Relaxed structures from a DFT study of O on C's site next to interstitial H in SiC (P63mc)

They can include metastable forms and reference structures, such as a clean host or a free molecule. Learned potentials proposed many of the starting structures, and made any amorphous part.

A periodic cell (C79HOSi80, charge +3), relaxed in HSE06:
161
Lattice="-6.1558 10.6622 0 7.6948 -2.6655 -10.0772 -12.3116 -5.3311 0" pbc="T T T"
Si -4.632 2.653 -10.071
Si -1.539 2.665 -10.075
Si 1.556 2.652 -10.067
Si 0.003 5.333 -10.073
C -6.161 -5.337 -8.197
C -3.078 -5.337 -8.176
C -7.694 -2.671 -8.191
C -4.614 -2.673 -8.172
C -1.541 -2.673 -8.174
C 1.537 -2.672 -8.195
C 4.615 -2.673 -8.195
C -9.234 -0.005 -8.194
C -6.155 -0.007 -8.19
C -3.077 -0.003 -8.193
C -0.004 -0.006 -8.193
C 3.075 -0.007 -8.193
C -10.773 2.659 -8.197
C -7.695 2.659 -8.195
C -4.617 2.659 -8.191
C -1.538 2.664 -8.197
C 1.541 2.659 -8.189
C -6.15 5.325 -8.198
C -3.077 5.325 -8.196
C 0.002 5.326 -8.194
Si -3.078 -3.562 -7.712
Si -4.636 -6.235 -7.588
Si -6.17 -3.567 -7.576
Si 0.013 -3.567 -7.577
Si -7.698 -0.894 -7.565
Si -4.617 -0.881 -7.573
Si -1.54 -0.882 -7.572
Si 1.54 -0.894 -7.566
Si 4.608 -0.899 -7.567
Si -9.235 1.769 -7.568
Si -6.155 1.771 -7.566
Si -3.076 1.778 -7.563
Si 0.001 1.774 -7.563
Si 3.077 1.768 -7.563
Si -7.677 4.427 -7.587
Si -4.609 4.435 -7.566
Si -1.536 4.44 -7.562
Si 1.54 4.437 -7.561
Si -3.077 7.101 -7.566
Si -0.003 7.102 -7.565
C -7.7 -6.227 -5.671
C -9.232 -3.562 -5.669
C -6.145 -3.569 -5.675
O -3.077 -3.598 -5.66
C -10.773 -0.894 -5.668
C -7.695 -0.893 -5.668
C -4.601 -0.907 -5.671
C -1.557 -0.912 -5.672
C 1.535 -0.897 -5.67
C -12.311 1.779 -5.669
C -9.234 1.777 -5.67
C -6.153 1.776 -5.669
C -3.075 1.768 -5.669
C -0.004 1.767 -5.67
C -4.612 4.435 -5.672
C -1.536 4.438 -5.669
C -10.779 4.456 -5.687
C -7.688 4.455 -5.686
C -6.167 7.091 -5.676
C -3.081 7.099 -5.671
Si -9.235 5.232 -5.105
Si -6.179 -5.345 -5.048
Si -7.714 -2.662 -5.042
Si -4.735 -2.612 -5.009
Si -1.423 -2.616 -5.01
Si -9.239 -0.006 -5.046
Si -6.172 0.003 -5.041
Si -3.077 0.007 -5.033
Si 0.012 0.001 -5.041
Si 3.074 -0.005 -5.045
Si -7.697 2.65 -5.048
Si -10.773 2.651 -5.049
Si -4.611 2.66 -5.042
Si -1.536 2.664 -5.042
Si 1.538 2.661 -5.045
Si -6.133 5.317 -5.047
Si -3.07 5.324 -5.044
Si 0.002 5.327 -5.045
Si -4.599 7.998 -5.041
Si -1.542 7.989 -5.044
C -9.246 -5.338 -3.156
C -10.774 -2.669 -3.155
C -7.698 -2.669 -3.156
C -4.612 -2.687 -3.163
C -12.305 0.004 -3.155
C -9.233 0.004 -3.156
C -6.158 0.005 -3.157
C -3.077 -0.009 -3.155
C -0.005 -0.005 -3.157
C -13.854 2.657 -3.155
C -10.766 2.692 -3.158
C -7.699 2.689 -3.158
C -4.611 2.656 -3.156
C -1.537 2.662 -3.155
C -12.349 5.314 -3.163
C -6.119 5.31 -3.163
C -3.067 5.322 -3.156
C -9.239 5.393 -3.221
H -9.214 6.505 -3.24
C -7.701 7.97 -3.163
C -4.616 7.988 -3.157
Si -10.777 -4.442 -2.524
Si -7.728 -4.445 -2.52
Si -12.31 -1.777 -2.528
Si -9.241 -1.776 -2.527
Si -6.182 -1.762 -2.518
Si -3.077 -1.761 -2.505
Si -13.846 0.881 -2.523
Si -10.77 0.889 -2.526
Si -7.702 0.89 -2.521
Si -4.615 0.888 -2.518
Si -1.537 0.89 -2.52
Si -15.388 3.55 -2.521
Si -12.33 3.539 -2.517
Si -9.233 3.524 -2.491
Si -6.136 3.537 -2.514
Si -3.072 3.548 -2.522
Si -10.909 6.216 -2.477
Si -7.553 6.216 -2.471
Si -4.583 6.215 -2.517
Si -6.132 8.896 -2.517
C -10.775 -4.448 -0.626
C -12.311 -1.78 -0.628
C -9.233 -1.78 -0.629
C -6.153 -1.782 -0.634
C -13.849 0.883 -0.623
C -10.771 0.89 -0.628
C -7.696 0.888 -0.626
C -4.616 0.882 -0.629
C -1.54 0.883 -0.63
C -15.391 3.548 -0.628
C -12.316 3.549 -0.627
C -6.152 3.548 -0.627
C -3.078 3.549 -0.629
C -9.234 3.562 -0.63
C -13.854 6.214 -0.63
C -10.78 6.212 -0.627
C -7.687 6.211 -0.624
C -4.613 6.213 -0.628
C -9.233 8.876 -0.629
C -6.158 8.877 -0.633
Si -10.774 -2.671 -0.028
Si -7.694 -2.672 -0.012
Si -12.312 -0.004 -0.025
Si -9.234 -0.003 -0.024
Si -6.152 -0.002 -0.007
Si -3.078 -0.001 -0.003
Si -0.004 -0.004 -0.009
Si -13.856 2.659 -0.004
Si -10.781 2.665 -0.005
Si -7.687 2.664 -0.001
Si -4.612 2.658 -0.003
Si -1.544 2.66 -0.013
Si -15.393 5.322 -0.008
Si -3.076 5.322 -0.004
Si -10.774 7.999 0.001
Si -4.614 7.989 -0.003

A periodic cell (C79HOSi80, charge +1), relaxed in HSE06:
161
Lattice="-6.1558 10.6622 0 7.6948 -2.6655 -10.0772 -12.3116 -5.3311 0" pbc="T T T"
O -2.664 -0.122 -8.49
C -6.141 -5.314 -8.192
C -3.081 -5.314 -8.192
C -7.701 -2.666 -8.189
C -1.52 -2.685 -8.209
C 1.553 -2.673 -8.194
C 4.625 -2.663 -8.192
C -4.594 -2.59 -8.181
C -9.267 0.002 -8.195
C -6.245 0.003 -8.197
C 0.059 -0.005 -8.208
C 3.099 -0.003 -8.194
C -1.57 2.613 -8.191
C -10.779 2.667 -8.193
C -7.712 2.676 -8.193
C -4.642 2.686 -8.2
C 1.533 2.661 -8.194
C -6.159 5.329 -8.195
C -3.077 5.326 -8.191
C -0.015 5.317 -8.193
Si -4.614 -6.216 -7.56
Si 0.018 -3.566 -7.563
Si -6.157 -3.54 -7.552
Si -3.073 -3.536 -7.554
Si -7.755 -0.895 -7.558
Si -1.42 -0.937 -7.623
Si 1.579 -0.899 -7.563
Si 4.633 -0.885 -7.558
Si -9.247 1.779 -7.561
Si -6.187 1.786 -7.56
Si 0.004 1.765 -7.559
Si 3.075 1.77 -7.56
Si -1.55 4.428 -7.558
Si 1.522 4.437 -7.561
Si -7.702 4.451 -7.561
Si -4.624 4.461 -7.559
Si -3.065 7.106 -7.558
Si -0.003 7.102 -7.56
Si -3.147 1.853 -7.491
Si -4.814 -0.874 -7.434
H -4.142 0.547 -7.333
C -7.692 -6.224 -5.663
C -9.235 -3.559 -5.666
C -6.158 -3.563 -5.658
C -3.081 -3.553 -5.666
C -10.778 -0.893 -5.667
C -7.707 -0.894 -5.664
C -1.561 -0.877 -5.735
C 1.541 -0.893 -5.67
C -12.31 1.773 -5.665
C -9.234 1.773 -5.667
C -6.153 1.768 -5.668
C 0.002 1.775 -5.668
C -10.771 4.44 -5.666
C -7.693 4.442 -5.669
C -4.619 4.443 -5.666
C -1.541 4.437 -5.666
C -6.155 7.11 -5.671
C -3.073 7.105 -5.663
C -4.651 -0.921 -5.596
C -3.068 1.785 -5.637
Si -1.543 -2.665 -5.059
Si -0.001 0.001 -5.058
Si -6.155 -5.343 -5.036
Si -7.699 -2.672 -5.039
Si -4.624 -2.696 -5.009
Si -9.241 -0.004 -5.044
Si -6.183 -0.001 -5.013
Si -3.088 -0.007 -5.038
Si 3.08 -0.004 -5.041
Si -13.845 2.663 -5.037
Si -10.771 2.663 -5.045
Si -7.694 2.663 -5.05
Si -4.626 2.671 -5.032
Si -1.522 2.67 -5.025
Si 1.541 2.663 -5.042
Si -9.232 5.329 -5.048
Si -6.157 5.333 -5.042
Si -3.077 5.329 -5.04
Si -0.001 5.328 -5.045
Si -4.613 7.994 -5.042
C -9.232 -5.335 -3.153
C -10.771 -2.669 -3.154
C -7.69 -2.675 -3.152
C -12.31 -0.003 -3.156
C -9.228 -0.009 -3.157
C -3.072 -0.007 -3.157
C -0.003 -0.006 -3.167
C -10.761 2.66 -3.151
C -7.68 2.66 -3.164
C -4.61 2.662 -3.152
C -9.228 5.334 -3.163
C -6.152 5.332 -3.155
C -3.074 5.329 -3.152
C -7.692 8.002 -3.167
C -4.612 7.995 -3.154
C -4.614 -2.68 -3.134
C -6.158 -0.004 -3.139
C -13.841 2.664 -3.141
C -1.53 2.665 -3.144
C -12.306 5.318 -3.14
Si -9.21 3.558 -2.553
Si -7.692 -4.452 -2.521
Si -10.773 -4.447 -2.528
Si -12.304 -1.776 -2.516
Si -9.229 -1.788 -2.527
Si -6.154 -1.786 -2.516
Si -3.073 -1.783 -2.52
Si -13.848 0.885 -2.522
Si -10.765 0.874 -2.542
Si -7.693 0.886 -2.523
Si -4.613 0.885 -2.522
Si -1.534 0.886 -2.522
Si -12.297 3.541 -2.509
Si -15.386 3.552 -2.521
Si -6.146 3.555 -2.528
Si -3.071 3.554 -2.52
Si -10.767 6.209 -2.515
Si -7.69 6.221 -2.529
Si -4.613 6.219 -2.523
Si -6.153 8.884 -2.528
C -9.187 3.558 -0.669
C -10.774 -4.443 -0.631
C -12.302 -1.765 -0.618
C -9.224 -1.793 -0.634
C -6.15 -1.785 -0.624
C -13.847 0.886 -0.626
C -10.751 0.866 -0.647
C -7.683 0.883 -0.63
C -4.607 0.885 -0.629
C -1.533 0.891 -0.628
C -12.267 3.524 -0.572
C -15.383 3.554 -0.627
C -6.133 3.555 -0.636
C -3.068 3.554 -0.628
C -13.844 6.205 -0.627
C -10.765 6.211 -0.623
C -7.693 6.217 -0.629
C -4.613 6.22 -0.627
C -9.229 8.883 -0.627
C -6.155 8.885 -0.632
Si -10.675 2.63 -0.11
Si -13.841 -2.661 -0.005
Si -10.769 -2.666 -0.005
Si -7.687 -2.677 -0.007
Si -12.306 0.017 -0.005
Si -9.212 -0.024 -0.023
Si -6.142 -0.008 -0.006
Si -3.069 -0.001 -0.004
Si 0.001 -0.001 -0.005
Si -13.854 2.653 -0.001
Si -7.656 2.662 -0.024
Si -4.6 2.662 -0.007
Si -15.392 5.33 -0.006
Si -12.301 5.329 -0.004
Si -9.23 5.323 -0.013
Si -6.15 5.33 -0.007
Si -3.077 5.329 -0.004
Si -10.766 7.992 -0.004
Si -7.693 7.994 -0.005
Si -4.619 7.996 -0.007

A periodic cell (C79HOSi80, net moment 1 μB), relaxed in HSE06:
161
Lattice="-6.1558 10.6622 0 7.6948 -2.6655 -10.0772 -12.3116 -5.3311 0" pbc="T T T"
Si -7.691 -2.679 -10.062
Si 6.149 -0.002 -10.069
O -4.287 -2.292 -8.46
C -6.204 -5.411 -8.202
C -3.05 -5.374 -8.214
C -7.729 -2.689 -8.182
C -1.581 -2.683 -8.187
C 1.524 -2.676 -8.192
C 4.598 -2.695 -8.194
C -9.227 -0.016 -8.19
C -6.146 -0.025 -8.204
C -3.044 0.048 -8.203
C -0.006 -0.009 -8.194
C 3.063 -0.016 -8.19
C -7.688 2.642 -8.194
C -10.772 2.655 -8.191
C -4.617 2.661 -8.193
C -1.534 2.677 -8.194
C 1.521 2.654 -8.19
C -6.152 5.324 -8.192
C -3.08 5.319 -8.192
C 0.004 5.328 -8.192
Si -4.623 -6.221 -7.568
Si -0.018 -3.562 -7.561
Si -7.692 -0.919 -7.561
Si -1.539 -0.896 -7.563
Si 1.529 -0.899 -7.562
Si 4.589 -0.927 -7.559
Si -4.574 -0.802 -7.602
Si -9.234 1.764 -7.565
Si -6.149 1.765 -7.564
Si -3.063 1.804 -7.562
Si -0.009 1.772 -7.561
Si 3.058 1.762 -7.554
Si -7.678 4.42 -7.568
Si -4.617 4.437 -7.561
Si -1.534 4.446 -7.561
Si 1.539 4.431 -7.562
Si -3.091 7.091 -7.562
Si -0.003 7.103 -7.564
Si -6.279 -3.688 -7.481
Si -3.119 -3.627 -7.521
H -4.642 -3.976 -7.271
C -7.704 -6.233 -5.663
C -9.25 -3.56 -5.658
C -10.773 -0.893 -5.666
C -7.695 -0.9 -5.67
C -4.609 -0.916 -5.72
C -1.533 -0.892 -5.668
C 1.535 -0.896 -5.666
C -12.311 1.775 -5.667
C -9.233 1.774 -5.671
C -6.151 1.765 -5.671
C -3.075 1.774 -5.665
C -0.005 1.774 -5.664
C -7.691 4.434 -5.672
C -4.616 4.435 -5.665
C -1.537 4.44 -5.664
C -10.775 4.452 -5.673
C -6.154 7.102 -5.666
C -3.08 7.099 -5.665
C -6.2 -3.565 -5.611
C -3.055 -3.542 -5.643
Si -9.23 -0.005 -5.053
Si -6.155 -0.016 -5.06
Si -3.071 -0.009 -5.054
Si -10.771 2.671 -5.055
Si -6.17 -5.345 -5.028
Si -7.72 -2.671 -5.02
Si -4.627 -2.683 -5.046
Si -1.524 -2.662 -5.03
Si 0.002 -0.003 -5.043
Si 3.073 -0.007 -5.041
Si -7.692 2.658 -5.048
Si -4.615 2.659 -5.042
Si -1.537 2.664 -5.036
Si 1.53 2.663 -5.037
Si -9.23 5.329 -5.047
Si -6.155 5.325 -5.043
Si -3.078 5.325 -5.04
Si 0.002 5.329 -5.044
Si -4.617 7.99 -5.043
Si -1.542 7.987 -5.041
C -9.235 -5.336 -3.151
C -4.616 -2.667 -3.157
C -9.224 -0.005 -3.168
C -6.147 -0.01 -3.167
C -3.078 -0.006 -3.164
C 0.002 -0.004 -3.154
C -10.766 2.674 -3.168
C -7.689 2.66 -3.159
C -4.614 2.661 -3.154
C -9.228 5.332 -3.158
C -6.152 5.327 -3.154
C -4.615 7.991 -3.152
C -10.777 -2.665 -3.142
C -7.703 -2.666 -3.138
C -12.304 0.002 -3.15
C -13.849 2.659 -3.149
C -1.533 2.666 -3.141
C -12.312 5.322 -3.143
C -3.074 5.327 -3.148
C -7.686 7.998 -3.146
Si -10.751 0.899 -2.553
Si -10.773 -4.447 -2.522
Si -7.696 -4.447 -2.519
Si -12.308 -1.771 -2.507
Si -9.235 -1.776 -2.518
Si -6.156 -1.782 -2.522
Si -3.075 -1.781 -2.524
Si -13.848 0.886 -2.522
Si -7.688 0.882 -2.531
Si -4.614 0.882 -2.526
Si -1.537 0.883 -2.523
Si -15.39 3.55 -2.523
Si -12.307 3.549 -2.523
Si -3.077 3.55 -2.516
Si -9.225 3.556 -2.532
Si -6.152 3.55 -2.523
Si -10.77 6.216 -2.525
Si -7.689 6.219 -2.523
Si -4.614 6.215 -2.517
Si -6.15 8.883 -2.517
C -10.737 0.912 -0.675
C -10.773 -4.447 -0.631
C -9.23 -1.776 -0.628
C -6.153 -1.781 -0.628
C -12.302 -1.75 -0.579
C -13.841 0.888 -0.613
C -7.69 0.883 -0.631
C -4.615 0.882 -0.631
C -1.536 0.886 -0.632
C -15.389 3.549 -0.629
C -6.152 3.549 -0.629
C -3.077 3.549 -0.624
C -12.305 3.552 -0.629
C -9.219 3.564 -0.638
C -13.85 6.215 -0.625
C -10.769 6.218 -0.63
C -7.688 6.22 -0.629
C -4.609 6.211 -0.622
C -9.23 8.881 -0.63
C -6.149 8.881 -0.624
Si -12.27 0.06 -0.082
Si -10.756 -2.675 -0.004
Si -7.692 -2.668 -0.004
Si -9.23 -0.003 -0.004
Si -6.154 -0.005 -0.003
Si -3.078 -0.006 -0.004
Si -13.85 2.671 -0.013
Si -10.751 2.685 -0.02
Si -7.689 2.662 -0.007
Si -4.618 2.658 0
Si -15.389 5.325 -0.005
Si -12.308 5.331 -0.006
Si -9.225 5.337 -0.006
Si -6.153 5.325 0
Si -10.769 7.993 -0.004
Si -7.69 7.995 -0.004
Si -4.613 7.987 0
Si -6.155 10.658 -0.001
